Computed values

We ran r²SCAN on a Zn atom (bonded to 4 O; 3.33 Å from the defect) at interstitial H (charge -1; as a hydroxyl; nearest metals Zn at 2.3 Å, Zn at 2.4 Å, Ga at 2.6 Å, Zn at 2.9 Å and Ga at 2.9 Å) in a-Ga-Zn-O (cation ratio Ga:Zn = 1:1) (remark: not checked against measurements; a learned potential made the glass; metals trap two of the electrons; includes a lasting rearrangement of the glass; without the cell's charged background, about 0.2 eV higher per unit of positive charge; with the core hole its sign may differ) and found that its initial-state Zn 1s binding energy relative to the average for zinc in the defect-free film is 0.15 eV and its initial-state Zn 1s core-level binding energy shift relative to the same atom in the defect-free structure is -0.12 eV.
When MoOF₄ + SiH₂Cl₂ → MoO(SiHCl₂)F₃ + HF (silylation, gas phase) is calculated with ωB97X-D3(BJ), the new Mo–Si bond length in the first product is 2.53 Å, the Mayer bond index for the Mo-Si bond formed in the first product is 0.88, the Hirshfeld charge of Mo in the first product is 0.91 e, the H-F distance (new bond, second product) is 0.93 Å and the Mayer bond order (MBO) of the newly formed H–F bond in the second product is 0.97.
We ran r2SCAN + T-matrix on Mo_B in c-BP (charge -1) (remark: not checked against measurements) and found that its lowest phonon resonance frequency (sharp or broad resonance) in the scattering phase shifts is 4.1 THz.
We ran r2SCAN ΔSCF on HSE06 geometries on an added P atom (bonded to 1 O at 1.65 Å and 2 Si at 2.33 Å; 0.3 Å into the Si from the Si/SiO2 interface at the channel's lower face) at a Si dangling bond (backed by two Si and one O) with P in place of the Si (charge 0; 0.3 Å into the Si from the Si/SiO2 interface at the channel's lower face) in a stack of La-doped HfO₂/SiO₂/Si(001) (remark: atoms' shifts narrowly missed their lab check; one small model of the interface) and found that its P 2p3/2 BE (vs. Si VBM, calibrated to one measured peak) is 129.81 eV.
We ran HSE06 on La on Hf's site in HfO2 (space group Pca21) (net spin 3 μB at charge +2 and 2 μB at charge +1) (remark: the same atoms are lower as another defect; the spin is unsure; such values missed their lab check) and found that its effective vibrational energy ħΩ of the charge +2 state along the +2/+1 configuration coordinate is 28 meV, its Franck–Condon shift d_FC in charge state +1, from the geometry of charge state +2 is 1.50 eV, its Huang–Rhys S of the final charge state +1 after a vertical transition at the geometry of charge state +2 is 43, its effective vibrational energy ħΩ of the charge +1 state along the +2/+1 configuration coordinate is 31 meV and its emission linewidth at 0 K for electron capture by the +2 charge state is 0.61 eV.
When an O atom (bonded to 3 Ga; 3.11 Å from the defect) at interstitial H (charge -1; as a hydroxyl; nearest metals Ga at 2.4 Å, Ga at 2.6 Å, Ga at 2.7 Å, Ga at 2.7 Å and Ga at 2.8 Å) in amorphous In-Ga oxide (In:Ga = 1:5) is calculated with HSE06 on r2SCAN geometries (remark: such values missed their lab check; a learned potential made the glass; metals trap two of the electrons, and in HSE06 such forms are almost never as stable as charge +1), the ¹⁷O NMR quadrupolar coupling parameter C_Q is 5.63 MHz.
We ran RPBE on r2SCAN geometries on Ag solute in Nb (space group #229) (remark: the same calculation in r2SCAN missed its lab check on differences between solutes) and found that its activation energy for vacancy-mediated diffusion at equilibrium, referenced to the most stable site is 3.19 eV.
When CH₃CH(CH₃)OH(ads) → CH₃CH(CH₂)OH(ads) + H(ads) on Ir(111) with 1.9 nm⁻² of preadsorbed hexafluoroacetylacetonate (1.61 nm² cell, hfac: hexafluoroacetylacetonate) is calculated with rev-vdW-DF2 (remark: this method missed its lab check on clean surfaces' barriers; the clean surface's cell may differ in width), the difference in gas-referenced transition-state energy between the covered and clean surfaces (covered − clean) is -0.17 eV.